Ba4O3(OH)2 (space group P-3m1); derived from G0W0 with the Bethe-Salpeter equation (from r²SCAN); theoretical absolute difference between the optical band gap and 2.1 eV: 1.65 eV
LuGaN2 (space group P3m1); derived from G0W0 with the Wannier-Mott model (from r²SCAN); theoretical absolute difference between the optical band gap and 2.1 eV: 0.80 eV